crystal  symmetry  system  theory  result
Cd2TeS  I-42d  (103) surface  r2SCAN meta-GGA  E$_{surf}$ 0.4 J m-2
Sb4TeSe5  R3m  (11-20) surface  r2SCAN+rVV10  E$_{surf}$ 0.5 J m-2
(01-18)-oriented rhombohedral Hf$_{2}$TiNbN$_{4}$ surface  R-3m, #166  -  r2SCAN meta-GGA  E$_{surf}$ 1.5 J m-2
monoclinic Ba$_{4}$YBi$_{2}$TaO$_{12}$  P2/m, #10  -  derived from HSE06, and from the Bethe-Salpeter equation (on r2SCAN's bands, from G0W0's gap), with any spin-orbit correction  optical gap (first bright exciton, SOC-corrected) 1.94 eV
cubic CaLa$_{3}$Te$_{4}$  Pm-3m, #221  -  r2SCAN+rVV10, from the optical spectrum  plasma frequency of the Drude term 4.39 eV
(111)-oriented cubic In$_{8}$SnO$_{8}$ surface  Fm-3m, #225  -  r2SCAN meta-GGA  E$_{surf}$ 0.5 J m-2
(110)-oriented tetragonal TaW$_{2}$Si$_{6}$ surface  I4/mmm, #139  -  r2SCAN meta-GGA  work function Φ 4.2 eV
triclinic BaNi$_{7}$Al$_{4}$Ti$_{2}$O$_{18}$  P-1, #2  -  r2SCAN+U  modulus of rigidity (G) 94 GPa; elastic modulus 237 GPa